Crystal & Case & Theory & Remark & Log10 of the reaction probability per collision from the gas (300 °C, if the layer doesn't block it) \\
\hline
decomposition of adsorbed CH$_3$OH to adsorbed CH$_3$ and adsorbed OH on Mo(110) with 10.7 preadsorbed F atoms per nm² & surface cell area 1.12 nm² & harmonic transition-state theory on rev-vdW-DF2 & this method missed its lab check on clean surfaces' barriers; the layer has a lower arrangement that the search missed; counts from the reactant's rearranged layer; the top may be too high, as its layer is in a higher form than the reactant's; any barrier to entering the layer is left out & -4.2 \\